{"compound": "interfacial Mg in the Ir(111)/Ta-TaN(0001) coincidence interface (Ta-terminated TaN, WC structure type)", "system": "minimum-energy site, areal solute density 1/1.02 nm⁻², commensurate 16:13 surface cells, θ = 13.9°, ε(TaN) = 2.7%, 2.7%", "method": "DFT (r2SCAN)", "remark": "an idealized interface, with no sites tried inside the TaN", "distance between the magnesium solute and its closest iridium neighbor [Å]": 2.68, "q_Bader of the Mg solute [e]": 1.64, "V_Vor(Mg solute) [Å3]": 14.8}